Formula & System & Theory & Remark & Result \\
\hline
low-density a-InGaZnO$_4$ (5.53 g/cm³) with interstitial H & averaged over all O with 1 In and 2 Ga nearest neighbours & r2SCAN & a learned potential made the glass; not checked against measurements & energy relative to the average O site (charge +1) 0.18 eV \\
H interstitial in 3:2:1 (In:Ga:Zn) amorphous In-Ga-Zn oxide & averaged over all O with 3 In and 1 Zn nearest neighbours & r2SCAN & a learned potential made the glass; not checked against measurements & energy relative to the average O site (charge +1) -0.03 eV \\
an O vacancy in amorphous In-Zn oxide (In:Zn = 5:1) & mean over O sites bonded to 3 In + 1 Zn & r2SCAN & a learned potential made the glass; not checked against measurements & energy relative to the average O site (charge +2) -0.02 eV \\
H interstitial in 5:1:6 (In:Ga:Zn) amorphous In-Ga-Zn oxide & averaged over all O with 3 In and 1 Zn nearest neighbours & r2SCAN & a learned potential made the glass; not checked against measurements & energy relative to the average O site (charge +1) 0.05 eV \\
oxygen vacancy in amorphous In–Ga–Zn–O (In:Ga:Zn = 3:1:1) & site-averaged, O coordination: 2 In + 1 Ga + 1 Zn & r2SCAN & a learned potential made the glass; not checked against measurements & energy relative to the average O site (charge +2) -0.08 eV \\
H interstitial in 2:1:2 (In:Ga:Zn) amorphous In-Ga-Zn oxide & site-averaged, O coordination: 1 In + 2 Ga + 1 Zn & r2SCAN & a learned potential made the glass; not checked against measurements & energy relative to the average O site (charge +1) 0.56 eV \\